compound; symmetry; system; method; remark; result
NbTa2C3; I4/mmm; (001)-oriented surface, 20.2 Å thin film; PET-OMAD-S (machine-learned potential); -; γ_surf 1.55 J/m2
D023 Al3Zr; -; (100)-oriented surface, 6.0 Å thin film; SevenNet-l3i5 (machine-learned potential); -; γ_surf 1.52 J/m2
PtPBr; P3m1; freestanding sheet, 1 ML; DFT-LDA; doubtful; valence band maximum below the vacuum level 5.77 eV
ZrTiO4; I-4m2; (100) surface, 5.9 Å film; DFT (PBE); -; valence band maximum below the vacuum level 6.63 eV